When Co2HfGa (space group P4/mmm) (+3% biaxial strain in the (001) plane) is calculated with MACE-MPA-0 (machine-learned potential), the energy relative to the unstrained cell is 13.24 meV/atom and the mean in-plane stress, positive in tension is 5.021 GPa.

When A-type La2O3 (+2.4% shear, axes [0001] and [11-20]) is calculated with r²SCAN, the energy relative to the unstrained cell is 1.889 meV/atom and the shear stress is 1.535 GPa.

We ran GGA-PBEsol on In2Ga2S5Se (space group C2, No. 5) (-4.5% axial strain along [100] at fixed cross-section) and found that its energy relative to the unstrained cell is 18.61 meV/atom and its uniaxial stress, positive in tension is -6.826 GPa.

When CsF2 (space group I4/mmm) (+5.4% shear strain between [110] and [001]) is calculated with PET-OMAD-S (machine-learned potential), the energy relative to the unstrained cell is 1.939 meV/atom and the shear stress is 0.552 GPa.

We ran PET-OMat-S (machine-learned potential) on Li3CeBi2 (space group P-3m1, No. 164) (-0.75% equibiaxial strain in (10-10)) and found that its energy relative to the unstrained cell is 0.644 meV/atom and its mean in-plane stress, positive in tension is -0.570 GPa.

We ran PET-OMAD-S (machine-learned potential) on Al4NP3 (space group Amm2, No. 38) (+1.5% equibiaxial strain in (001)) and found that its energy relative to the unstrained cell is 3.222 meV/atom and its mean in-plane stress, positive in tension is 1.947 GPa.

We ran r²SCAN on Mg2SO (space group Cmmm, No. 65) (+3.6% shear, axes [010] and [100]) and found that its energy relative to the unstrained cell is 1.085 meV/atom and its shear stress is 0.560 GPa.

We ran GFN1-xTB (tight binding) on Ga4BAs5 (space group R3m, No. 160) (+1% axial strain along [11-20] at fixed cross-section) and found that its energy relative to the unstrained cell is 0.724 meV/atom and its uniaxial stress, positive in tension is 1.058 GPa.

When tungstenite (WS2) (space group P6_3/mmc, No. 194) (+2% biaxial strain in (0001), no Poisson relaxation) is calculated with vdW-DF3-opt1, the energy relative to the unstrained cell is 12.18 meV/atom and the mean in-plane stress, positive in tension is 5.564 GPa.

We ran r²SCAN+rVV10 on GeAs2Te4 (space group R-3m, No. 166) (-1.2% equibiaxial strain in (0001)) and found that its energy relative to the unstrained cell is 2.499 meV/atom and its mean in-plane stress, positive in tension is -1.229 GPa.

When PdSeO3 (space group P2_1/m, No. 11) (-1.6% equibiaxial strain in (001)) is calculated with DFT-LDA, the energy relative to the unstrained cell is 1.133 meV/atom and the mean in-plane stress, positive in tension is -0.641 GPa.

We ran rVV10 on hexagonal BN (+1.5% shear, axes [11-20] and [1-100]) and found that its energy relative to the unstrained cell is 2.157 meV/atom and its shear stress is 5.082 GPa.

When Ba4SeTe3 (space group Pmmm, No. 47) (-1.6% equibiaxial strain in (001)) is calculated with SevenNet-l3i5 (machine-learned potential), the energy relative to the unstrained cell is 2.768 meV/atom and the mean in-plane stress, positive in tension is -0.676 GPa.

When C40 WSi2 (+0.5% uniaxial strain parallel to [1-100]) is calculated with GGA-PBEsol, the energy relative to the unstrained cell is 0.407 meV/atom and the uniaxial stress, positive in tension is 1.948 GPa.

We ran EAM (force field) on NiPt5Fe2 (space group I4/mmm, No. 139) (-1.2% equibiaxial strain in (001)) and found that its energy relative to the unstrained cell is 2.533 meV/atom and its mean in-plane stress, positive in tension is -2.571 GPa.

We ran rVV10 on Al2Se5 (space group C2/m, No. 12) (-3% uniaxial strain parallel to [010]) and found that its energy relative to the unstrained cell is 6.190 meV/atom and its uniaxial stress, positive in tension is -2.614 GPa.

When delafossite AgAlO2 (space group R-3m) (+0.5% biaxial strain in the (0001) plane) is calculated with r²SCAN, the energy relative to the unstrained cell is 0.556 meV/atom and the mean in-plane stress, positive in tension is 1.924 GPa.

When cubic perovskite KTaO3 (-0.75% equibiaxial strain in (110)) is calculated with PET-MAD-S 1.6 (machine-learned potential), the energy relative to the unstrained cell is 1.675 meV/atom and the mean in-plane stress, positive in tension is -2.844 GPa.

We ran DFT-LDA on chalcopyrite CuBS2 (-0.5% uniaxial strain parallel to [110]) and found that its energy relative to the unstrained cell is 0.253 meV/atom and its uniaxial stress, positive in tension is -1.059 GPa.

When Mg3Zn2Te5 (space group I-4m2, No. 119) (+1.5% uniaxial strain parallel to [001]) is calculated with GGA-PBEsol, the energy relative to the unstrained cell is 0.654 meV/atom and the uniaxial stress, positive in tension is 0.459 GPa.

When Zn2Ga2O5 (space group R3m, No. 160) (+3% equibiaxial strain in (10-10)) is calculated with r²SCAN, the energy relative to the unstrained cell is 13.95 meV/atom and the mean in-plane stress, positive in tension is 6.801 GPa.

When Mg2CdZnTe4 (space group P-4m2) (+3% biaxial strain in the (110) plane, other dimensions held) is calculated with WC, the energy relative to the unstrained cell is 15.40 meV/atom and the mean in-plane stress, positive in tension is 2.326 GPa.

We ran r²SCAN+D3(BJ) on GaAlTeS (space group P3m1, No. 156) (-2.4% equibiaxial strain in (0001)) and found that its energy relative to the unstrained cell is 11.58 meV/atom and its mean in-plane stress, positive in tension is -3.057 GPa.

We ran r²SCAN+D3(BJ) on CoAsO4 (space group C2/m, No. 12) (-2.4% equibiaxial strain in (100)) and found that its energy relative to the unstrained cell is 21.20 meV/atom and its mean in-plane stress, positive in tension is -14.22 GPa.

When PbSn2ZnS4 (space group Cm, No. 8) (-3% equibiaxial strain in (100)) is calculated with r²SCAN+SOC, the energy relative to the unstrained cell is 7.299 meV/atom and the mean in-plane stress, positive in tension is -1.541 GPa.

We ran GGA-PBEsol on CaMg2H6 (space group P4/mmm, No. 123) (+1.6% equibiaxial strain in (110)) and found that its energy relative to the unstrained cell is 1.925 meV/atom and its mean in-plane stress, positive in tension is 1.624 GPa.

When Cs3Au3P2 (space group R-3m, No. 166) (+2.25% axial strain along [11-20] at fixed cross-section) is calculated with GGA-PBEsol, the energy relative to the unstrained cell is 1.337 meV/atom and the uniaxial stress, positive in tension is 0.595 GPa.

When CsAuCdSe2 (space group Cmme, No. 67) (+1.5% equibiaxial strain in (001)) is calculated with PET-OMAD-S (machine-learned potential), the energy relative to the unstrained cell is 0.888 meV/atom and the mean in-plane stress, positive in tension is 0.313 GPa.

When GaB2N2P (space group I-4m2, No. 119) (-1.5% biaxial strain in (110), no Poisson relaxation) is calculated with SCAN, the energy relative to the unstrained cell is 7.944 meV/atom and the mean in-plane stress, positive in tension is -8.670 GPa.

When CuPN2 (space group I-42d) (+2.4% uniaxial strain along [001]) is calculated with r²SCAN, the energy relative to the unstrained cell is 3.755 meV/atom and the uniaxial stress, positive in tension is 5.520 GPa.

When SrCa3O4 (space group Pm-3m, No. 221) (+3% equibiaxial strain in (001)) is calculated with r²SCAN+D3(BJ)-ATM, the energy relative to the unstrained cell is 18.26 meV/atom and the mean in-plane stress, positive in tension is 6.192 GPa.

When two-layer pseudowollastonite (CaSiO3) (+2% biaxial strain in (001), no Poisson relaxation) is calculated with GGA-PBEsol, the energy relative to the unstrained cell is 5.321 meV/atom and the mean in-plane stress, positive in tension is 3.102 GPa.